DFT results

| compound | symmetry | case | lab value | method | remark | ΔHf [eV/atom] |
|---|---|---|---|---|---|---|
| GaAl2N2P | P3m1 | - | - | WC | doubtful: it includes the strain energy of another functional's geometry | -0.72 |
| CuAgBaSeS | C2/m | - | - | r2SCAN | - | -1.04 |
| GaCoMo4S8 | F-43m | - | - | r2SCAN | - | -0.84 |
| ordered KI0.75Cl0.25 | Pm-3m | - | - | LAK | - | -1.91 |
| RuY3Ba | P6_3/mmc | - | - | PET-OMAD-S (machine-learned potential) | - | -0.12 |
| Pt2Fe2Zr4SbAs3 | C2 | - | - | PBEsol | - | -0.86 |
| SrBa2B2O6 | C2/m | - | - | SevenNet-l3i5+D3(BJ) (machine-learned potential) | - | -2.90 |
| Y3MoO6 | R-3 | - | - | r2SCAN | - | -3.34 |
| AlMoV2 | Ama2 | - | - | LDA | doubtful: it includes the strain energy of another functional's geometry | -0.18 |
| ZnSc3N | Imma | - | - | optB88-vdW | doubtful: it includes the strain energy of another functional's geometry | -1.10 |
| Al4CdMnO8 | F-43m | - | - | SCAN | - | -2.89 |
| Nb4NiPt3Si8 | I-42m | - | - | SOGGA | - | -0.68 |
| Ga2BP3 | Cm | - | - | PBEsol | - | -0.26 |
| Zn2KCsSbP | C2/m | - | - | r2SCAN | - | -0.51 |
| Nb2PtSe6 | C2/m | ultrathin sheet, 1 layer | - | r²SCAN+rVV10+SOC | doubtful: it includes the strain energy of another functional's geometry | -0.72 |
| ReVW2Te8 | Imm2 | - | - | rev-vdW-DF2 | - | -0.10 |
| Sr4Mg3Zn2 | C2/m | - | - | HSE06 | doubtful: it includes the strain energy of another functional's geometry | -0.08 |
| LuTaO4 | I41/a | - | - | r2SCAN | - | -3.54 |
| Ga6PAs5 | C2 | - | - | HSE06 | - | -0.47 |
| PbCa | P4/mmm | - | formation enthalpy = -119.66 kJ/mol (298 K) | r2SCAN | - | -0.66 |
| PdTiSi | P-62m | - | - | mBEEF | - | -0.86 |
| HfTi2Fe3Ir3Ga3 | Imm2 | - | - | HSE06 | - | -0.57 |
| Cu2SnS3 | Cmc21 | - | Cu2SnS3 (phase not stated): formation enthalpy = -263.79 kJ/mol (298 K, from measured reaction enthalpy plus reference data) | r²SCAN+D3(BJ) | doubtful: it includes the strain energy of another functional's geometry | -0.46 |
| Zn4Ba3Ge2 | C2/m | - | - | HSE06 | doubtful: it includes the strain energy of another functional's geometry | -0.40 |